First-principles data

[r²SCAN] Ba5 Bi2 O2(010) in C2/m, 5.5-Å-thick slab: ionization potential = 2.0 eV
[GGA-PBEsol] Mg4Ag3In in P4/mmm: DOS near E_F (about ±0.4 eV) = 0.272 states/eV per atom
[r²SCAN] BaFeTeO6 in P312, (11-20) surface, 5.1 Å film: surface formation energy = 0.7 J/m2
[r2SCAN+SOC] Ca2 In3 Pt2 Sn1 in Cm, Ca-site Zr (Zr_Ca) (next to 8 In, 3 Pt and 2 Sn), 1/8 substitution: DOS near E_F (about ±0.4 eV) = 0.351 states/eV per atom
[GGA-PBEsol] Ni2 P2 U1(100) in I4/mmm, 7.4-Å-thick slab: net spin moment = 0.4 μB per atom
[HSE06] C1 N3 Nb1 W3 in P-6m2, W-site Ta (Ta_W), 1/9 substitution: ΔE_sub = -2.1 eV
[r²SCAN] Co7 Fe1 Sn1 Ta3 in R3m: net spin moment = 0.9 μB per atom
[LDA] Cu4 La4 O4 S1 Se3 in P4mm: theoretical width of the largest electronic gap close to E_F = 1.408 eV, theoretical energy gap between occupied and unoccupied states = 1.408 eV
[BEEF-vdW] Hf2 Ni3 Pt3 in Pmmm (remark: doubtful: the average over energy may be far from the value at the Fermi level itself, and can even change the other way): DOS near E_F (about ±0.4 eV) = 0.283 states/eV per atom
[SevenNet-l3i5 (machine-learned potential)] Al3 Ge2 Pt1 Y3 in P-62m, neutral O interstitial defect (O_i), 27-atom supercell, elemental reference states: E_f = -2.8 eV
[r²SCAN] Al1 Pt5 in P4/mmm, neutral vacancy on the Al sublattice (V_Al), 54-atom host supercell, Al-rich regime: E_f = 2.5 eV
[MVS] VRh3 in P63/mmc: DOS near E_F (about ±0.4 eV) = 0.797 states/eV per atom
[optB88-vdW] ordered Sn0.5Ge0.25Si0.25 in Cm, neutral vacancy on the Si sublattice (V_Si) (site 3 of 3), 24-atom supercell: DOS near E_F (about ±0.4 eV) = 0.206 states/eV per atom
[PET-OMAD-S+D3(BJ) (machine-learned potential)] Ga3 In3 Se1 Te5 in Cm: ΔH_f = -0.3 eV atom⁻¹
[HSEsol] Ca3 Ge2 In3 Pd1 in P31m (remark: doubtful: the k-mesh, or the interpolation on it, may be too coarse): DOS near E_F (about ±0.4 eV) = 0.245 states/eV per atom
[r²SCAN] Ca1 Ni4 Si6 in I-42m, Si-site Sn (Sn_Si) (8-fold site), 1/18 substitution: ΔE_sub = 0.7 eV
[r²SCAN] ordered In0.2Ga0.8P in I-4: unit-cell parameter a = 8.755 Å, unit-cell edge length c = 5.544 Å
[HSE06] Ir2 Rh3 in P-1, neutral vacancy on the Rh sublattice (V_Rh) (site 3 of 3), 30-atom host supercell, Rh-rich regime (remark: doubtful: it includes the strain energy of another functional's geometry): E_f = 2.1 eV
[PBEsol+D3(BJ)] Ga1 In3 S2 Se2 in Pm: theoretical width of the largest electronic gap close to E_F = 0.539 eV, theoretical energy gap between occupied and unoccupied states = 0.539 eV
[HSE06] Ti2Ru3Sb2 in R3m, (11-20) surface, 4.4 Å film: theoretical direct band gap = 0.680 eV
[r²SCAN] Hf2TiGeO8 in P2/m: unit-cell parameter a = 4.674 Å, unit cell dimension b = 3.078 Å, unit-cell edge length c = 9.352 Å
[r²SCAN] La2 O1 Sn1, thin (001)-oriented layer, thickness t ≈ 9 Å (ordered-cell indices), Lu substitution at the outermost La sites: DOS near E_F (about ±0.2 eV) = 0.234 states/eV per atom
[r²SCAN] NiCu2Sn4 in C2/m, (001) surface, 15.4 Å film: surface formation energy = 0.7 J/m2
[GGA-PBEsol] Ge6 Mo1 Nb2 in C222: theoretical VBM–CBM gap = 0.0 eV